According to PBEsol, ZrZnGa2 (space group P4/mmm, No. 123) has a V/N of 16.2 Å³ per atom.

According to PBEsol, HfZr2C3 (space group I4/mmm, No. 139) has a V/N of 12.6 Å³ per atom.